Calculated properties

## bare (110) face of tungsten, reaction Ru(acac)2(CO)2 → Ru(acac)(CO)2* + acac* (Ru(acac)2(CO)2 = bis(acetylacetonato)dicarbonylruthenium), surface cell area 1.48 nm²
r2SCAN+rVV10 results
remark: crowded by its periodic images; the saddle covers only part of the step
atoms-in-molecules (AIM) charge of the reacting W atom at the transition state: 0.48 e
atoms-in-molecules (AIM) charge of the reacting Ru atom at the transition state: 0.59 e